Computed values

PBE gives InS (space group C2/m) (remark: doubtful: it includes the strain energy of another functional's geometry) a formation energy per atom of -0.48 eV/atom. Experimentally, InS (Pnnm) has a formation enthalpy of -138.1 kJ/mol, or -0.7157 eV/atom (298.15 K).
PBEsol gives O5TaV (space group Cmmm) a formation energy per atom of -2.38 eV/atom.
PBEsol gives Hf2Ti5N7 (space group C2/m) (C2/m order with 43% unlike pairs) a formation energy per atom of -1.94 eV/atom.
PET-MAD-S 1.6 (machine-learned potential) predicts that CuSiN2 (space group P-6m2) (remark: doubtful: it includes the strain energy of another functional's geometry) has a formation energy per atom of 0.43 eV/atom.
PBEsol predicts that La2OSe2 (space group Pnma) has a formation energy per atom of -2.60 eV/atom.
SCAN gives C2Hf3 (space group P63/mmc) (remark: doubtful: it includes the strain energy of another functional's geometry) a formation energy per atom of -0.86 eV/atom.
rSCAN predicts that BiCl6Cs3 (space group Fm-3m) (remark: doubtful: it includes the strain energy of another functional's geometry) has a formation energy per atom of -1.79 eV/atom.
WC predicts that Al2CNZr4 (space group P312) (remark: doubtful: it includes the strain energy of another functional's geometry) has a formation energy per atom of -0.99 eV/atom.